DFT results

* Sc3Ir7B2 (space group Cmmm, No. 65): r2SCAN formation energy -0.77 eV per atom
* BaAu2Ge2 (space group I4/mmm): r2SCAN formation energy -0.49 eV per atom
* LiIrAg2H6 (space group P-3m1, No. 164): r2SCAN formation energy -0.11 eV per atom
* Zr2Ni3Ir3 (space group Pmmm): r2SCAN formation energy -0.61 eV per atom
* Ga2Te3 (space group P21/c, No. 14): r²SCAN+rVV10 formation energy -0.36 eV per atom; vs observed: Ga2Te3 (F-43m): formation enthalpy -193 kJ/mol (298 K, calorimetry)
* Sr6Ga2Bi (space group Immm, No. 71): r2SCAN formation energy -0.49 eV per atom
* Mg6ZnMnO8 (space group P4/mmm): r²SCAN+U formation energy -2.72 eV per atom
* BaLaCuTe3 (space group Pnma): r²SCAN+rVV10 formation energy -1.53 eV per atom